Task: estimate the PBEsol result for an antimony-on-sulfur substitution (5-fold site) in NpS2 (P4/nmm) (6.25% Sb doping).
Answer: DOS within ~0.4 eV of EF 1.971 states/eV per atom, spin polarisation near the Fermi level 82.15 %, net magnetic moment of the simulation cell (spin only) 26.99 μB and maximum atom-resolved spin moment 3.245 μB

Task: estimate the HISS result for an oxygen-on-nitrogen substitution (next to 3 Mo and 3 Ti) in RuMo2TiN4 (P-3m1) (substituted fraction x = 1/16) (remark: doubtful: the cells may differ in a second way, such as a distortion that only some of them made, so their differences needn't come from the stated change).
Answer: DOS within ~0.4 eV of EF 0.312 states/eV per atom